DFT results

Compound	Space group	Functional	Result
Cs6MoP4	P63mc	r2SCAN+rVV10	electron mass (in the ab plane) 2.6 m_e; electron mass (along c) 3.3 m_e
monoclinic Ca13Al14	C2/m, no. 12	r2SCAN	plasma frequency 1.27 eV; rms Fermi velocity 1.76 ×10⁵ m/s; resistivity times mean free path 58.6 ×10⁻¹⁶ Ω m²; lowest plasma frequency 1.14 eV; highest plasma frequency 1.42 eV; resistivity times mean free path along best axis 48.3 ×10⁻¹⁶ Ω m²
orthorhombic Ca3La3Ge4	Amm2, no. 38	r2SCAN	mean interband ε2 from 800 to 2500 nm 13
BaRh3B2	P6/mmm	r2SCAN	width of hyperbolic range 0.00 eV; mean interband ε2 from 800 to 2500 nm 21